{"formula": "a regular N atom near the interface of nitrided SiO2 on the polar faces of 4H-SiC", "case": "1.0 Å into the 4H-SiC from interface 2, the C face, (000-1), of 4H-SiC against nitrided SiO2, total charge +1, reaction: H in a bond of the channel → H on the interface's N", "xc": "r²SCAN + transition-state theory with a kT/h prefactor", "remark": "one path at one site in one model; the reactants have a lower arrangement; not checked against measurements", "decadic logarithm of the forward rate constant in 1/s, corrected for zero-point energy, at 125 °C": 8.4, "decadic logarithm of the forward rate constant in 1/s, corrected for zero-point energy, at 400 °C": 10.5}
{"formula": "a Si dangling bond (backed by two Si and one O) near the interface of SiO2 on Si(001) (model 3)", "case": "0.7 Å into the Si from interface 2, total charge 0, reaction: Si-H + HF → Si-F + H2", "xc": "r²SCAN+rVV10 + transition-state theory with a kT/h prefactor", "remark": "one path at one site in one model; an end point may not be fully relaxed; not checked against measurements", "decadic logarithm of the forward rate constant in 1/s, corrected for zero-point energy, at 125 °C": -1.0, "decadic logarithm of the forward rate constant in 1/s, corrected for zero-point energy, at 400 °C": 4.9}
{"formula": "intact Si–O bond close to the interface of SiO₂ on Si₀.₅Ge₀.₅(001) strained to the Si lattice", "case": "0.6 Å into the Si0.5Ge0.5 from interface 1, total charge 0, reaction: Si-O + H2O → Si-OH + H-O", "xc": "r²SCAN + transition-state theory with a kT/h prefactor", "remark": "one path at one site in one model; not checked against measurements", "decadic logarithm of the forward rate constant in 1/s, corrected for zero-point energy, at 125 °C": -5.8, "decadic logarithm of the forward rate constant in 1/s, corrected for zero-point energy, at 400 °C": 2.1, "log10 of the ZPE-corrected reverse rate constant in s⁻¹ at 125 °C": 7.6, "log10 of the ZPE-corrected reverse rate constant in s⁻¹ at 400 °C": 10.0}
{"formula": "a Ge dangling bond (backed by three Si) near the interface of SiO2 on relaxed Si0.75Ge0.25(001)", "case": "0.5 Å into the Si0.75Ge0.25 from interface 2, total charge 0, reaction: Ge• + HF → Ge-F + H", "xc": "r²SCAN + transition-state theory with a kT/h prefactor", "remark": "one path at one site in one model; not checked against measurements", "decadic logarithm of the forward rate constant in 1/s, corrected for zero-point energy, at 125 °C": -8.1, "decadic logarithm of the forward rate constant in 1/s, corrected for zero-point energy, at 400 °C": 0.7, "log10 of the ZPE-corrected reverse rate constant in s⁻¹ at 125 °C": 8.3, "log10 of the ZPE-corrected reverse rate constant in s⁻¹ at 400 °C": 10.4}